Calculated properties

crystal & space group & system & functional & remark & electron affinity [eV] \\
\hline
VPt3S4Se4 & Pm, #6 & atomically thin sheet, 1 monolayer & rVV10 & doubtful & 5.31 \\